Simulation summary

We ran r²SCAN on trigonal CaGeSi₄ (P-3m1, no. 164) (remark: only rough, in a semimetal) and found that its intermediate-to-maximum principal plasma frequency ratio is 1.
We ran r²SCAN on tetragonal Zn₂Be₅Cu₅ (P4mm, no. 99) and found that its intermediate-to-maximum principal plasma frequency ratio is 1, its fraction of incident solar radiation absorbed by a flat surface is 19 %, its visible light transmittance of a film 10 nm thick is 59 %, its plasmonic FOM (−Re ε/Im ε) at 532 nm is 0.59, its reflectance R at λ = 532 nm is 49 % and its absolute reflectance anisotropy between polarizations at 532 nm is 14 points.
We ran r²SCAN on cubic Al₂CuRh (Fm-3m, no. 225) and found that its intermediate-to-maximum principal plasma frequency ratio is 1, its fraction of incident solar radiation absorbed by a flat surface is 32 %, its visible light transmittance of a film 10 nm thick is 61 %, its plasmonic FOM (−Re ε/Im ε) at 633 nm is 1.09, its reflectance R at λ = 633 nm is 56 % and its absolute reflectance anisotropy between polarizations at 633 nm is 0 points.
We ran r²SCAN on tetragonal NbSiSe (P4/nmm, no. 129) and found that its intermediate-to-maximum principal plasma frequency ratio is 1, its fraction of incident solar radiation absorbed by a flat surface is 57 %, its visible light transmittance of a film 10 nm thick is 36 %, its plasmonic FOM (−Re ε/Im ε) at 633 nm is 0.00, its reflectance R at λ = 633 nm is 39 % and its absolute reflectance anisotropy between polarizations at 633 nm is 3 points.